Calculated properties

formula; space group; case; method; remark; result
SiCl2I2* → SiClI2* + Cl* on the Si-terminated tetragonal MoSi2(112) surface; -; -; r²SCAN+rVV10//rev-vdW-DF2; "the same calculation in rev-vdW-DF2 missed its lab check; an adsorbate has partly split; the path may rise further; the barrier may be far too high, as the path may not begin at the reactant's lowest pose; only an estimate, as no saddle converged"; activation energy (Ea) relative to the adsorbed reactant state 0.45 eV
the reaction MoO(acac)2* → Mo(acac)2* + O* on Mo(110); -; acac: acetylacetonate; harmonic transition-state theory on optB88-vdW//rev-vdW-DF2; the same calculation in rev-vdW-DF2 missed its lab check on barriers; "log10 of the forward rate constant in s⁻¹ at 200 °C 4.1; log10 of the forward rate constant in s⁻¹ at 300 °C 5.7; log10 of the forward rate constant in s⁻¹ at 400 °C 6.8; log10 kb (s⁻¹ per site, unit coverages) at 300 °C -2.0"
lanthanum oxide; P-3m1, #164; A-type structure, in shear on (0001) along [-12-10], other stresses relaxed; r²SCAN; "the structure may change to another form before the highest stress; the indices depend on the axes' setting, which may be turned 180° about c from the usual one"; "smallest lanthanum–oxygen separation at maximum stress between atoms that were neighbours at zero strain 2.35 Å; max. La-O interatomic distance at max. stress (zero-strain neighbor list) 4.28 Å"
e + GeHF2 → F + GeHF+ + 2e (dissociative ionization, gas phase); -; -; B2GP-PLYP-D3(BJ)//ωB97X-D3(BJ); not checked against measurements; 0 K thermochemical limit for the reaction 13.54 eV
gas-phase reaction CH3NH2 → CH2NH + H2; -; -; r²SCAN+rVV10//PBE0-D3(BJ); not checked against measurements; ΔH_rxn at 298 K 118.4 kJ mol⁻¹
Σ3 (110) twist grain boundary in rock-salt TaC; -; -; r²SCAN + Landauer transport; "this method missed its lab check on pure metals' clean boundaries; may not be converged"; "areal resistance 1.50 fΩ m²; average electron reflection coefficient 61.7 %; Landauer conductance per unit cross-sectional area 0.4123 ×10¹⁵ S/m²"
the gas-phase dissociation ZnEt2(SMe2)⁻ (in loosely held pieces) → ZnEt(SMe2)⁻ (as loosely held pieces) + C2H5; -; -; ωB97M-V//ωB97X-D3(BJ); "not checked against measurements; more diffuse functions might bind the anion more; the ion is at best metastable; a dipole-bound anion wouldn't show in this basis"; fragmentation energy at 0 K 1.53 eV
Si(111) covered by 1 ML H (one per top Si atom); -; etch step (*Si)3SiF + HF(g) + NH3(g) → (*Si)2SiF2 + *SiH + NH3(g) (HF breaking the Si-Si back bond, with NH3 as the proton's relay), 1.15 nm² cell; HSE06-D3(BJ)//r²SCAN+rVV10; "r2SCAN+rVV10 missed its lab check on barriers; a higher saddle may lie on the way; the saddle covers only a later part of the step"; "reaction barrier with respect to the adsorbed reactant 1.70 eV; transition-state energy vs. reactants at infinite separation 0.78 eV"
dissociation of adsorbed NCCN into adsorbed CCN and N on Ru(10-15); -; -; rev-vdW-DF2; this method missed its lab check; activation energy (Ea) relative to the adsorbed reactant state 0.94 eV
wurtzite aluminum nitride; P6_3mc, #186; Al-site Ge (Ge_Al), in its lowest form at each charge; DD-r²SCAN; not checked against measurements; "V_rel (q = +1, EF = VBM) 0.4 Å^3; ΔV_rel (q = +1, EF = EC) 7.5 Å^3; dΔE_f/dε for (001) in-plane biaxial strain (positive in tension), q = +1, εF = 0 at the VBM 107 meV/%; dE^f/dε under [100] uniaxial tension, charge state +1, EF = EV 38 meV/%"
cubic boron arsenide; -; H interstitial (H_i), neutral, 1 unpaired electron, 1e20 defects/cm³; r²SCAN + T-matrix and Boltzmann transport; "this method missed its lab check; leaves out scattering by the defect's spin or reorientation; rough, as an atom is too loosely held to be harmonic"; "κph at T = 200 K 256 W/(m K); κph at T = 400 K 165 W/(m K); κph at T = 600 K 129 W/(m K)"
Si_i in amorphous Ta4N; -; relaxed from the largest voids, mean over sites; r²SCAN; "not checked against measurements; a learned potential made the glass"; solution energy with respect to elemental bulk Si -1.40 eV
2H-molybdenum diselenide; -; O interstitial (O_i); r²SCAN+rVV10; -; "Bader charge on O for defect charge state q = 0 -1.13 e; Bader charge on O for defect charge state q = -1 -1.12 e"
the gas-phase reaction InF2 → InF + F; -; -; r²SCAN-D4//PBE0-D3(BJ); not checked against measurements; BDE at 298 K 271.5 kJ mol⁻¹
non-crystalline Ga2O3; -; "O atom (bonded to 3 Ga; 2.97 Å from the defect) at an O vacancy holding one H (charge -1; as H on metal; the missing O was bonded to 3 Ga; nearest metals Ga at 1.5 Å, Ga at 1.7 Å, Ga at 2.2 Å, Ga at 2.9 Å and Ga at 3.4 Å)"; r²SCAN; "such values missed their lab check; a learned potential made the glass; metals trap two of the electrons, and in HSE06 such forms are almost never as stable as charge +1; includes a lasting rearrangement of the glass"; "oxygen-17 quadrupolar coupling C_Q 4.82 MHz; asymmetry parameter η of the electric field gradient tensor 0.19"
amorphous mixed oxide of indium, gallium and zinc in the atomic proportions 4:2:3; -; "O atom (bonded to 1 In, 2 Ga and 1 Zn; 3.42 Å from the defect) at an O vacancy (charge 0; the missing O was bonded to 2 In and 1 Ga; nearest metals Ga at 1.6 Å, In at 1.8 Å, In at 1.9 Å, In at 3.1 Å and Ga at 3.3 Å)"; HSE06 on r²SCAN geometries; "such values missed their lab check; a learned potential made the glass"; oxygen-17 quadrupolar coupling C_Q 2.17 MHz